Computed values

At the HSE06 level, Ni2AuIn (#123) shows a calculated Eg of 0.00 eV. According to LDA, Ti3Pt4 (#139) has a calculated Eg of 0.00 eV. According to HSE06+D3(BJ), Pt3PdS8 (R-3m) has a calculated Eg of 0.95 eV. At the SCAN level, bcc Ge shows a calculated Eg of 0.00 eV. According to PBEsol, Y2WMoSi2C (Cm) (+1% uniaxial strain along [001]) has a calculated Eg of 0.00 eV. At the MS0 level, PtSi2O4 (#14) (uniaxially strained by -2% along [100]) shows a calculated Eg of 1.22 eV. At the r2SCAN level, V8CrMo (C2/m) (on the lattice of TaV8Mo) shows a calculated Eg of 0.00 eV. According to PBEsol, Na3PuO4 (#69) (remark: doubtful) has a calculated Eg of 0.00 eV. According to r2SCAN50, InGaAl8As4P6 (#6) (+1.5% biaxial strain in (001), no Poisson relaxation) has a calculated Eg of 4.30 eV. At the HSE06+D3(BJ) level, C5H5BO4 (#14) (+2.4% biaxial strain in (001), no Poisson relaxation) shows a calculated Eg of 3.79 eV. According to r2SCAN, AuAlS2 (#160) has a calculated Eg of 1.56 eV. According to r2SCAN, SbAl3N2P2 (#156) has a calculated Eg of 0.00 eV.